First-principles data

Compound, Space group, Case, Theory, Calculated E_gap [eV]
strontium telluride (Sr₄Te₃), No. 166, -0.8% uniaxial strain along [1-100], LDA, 0.00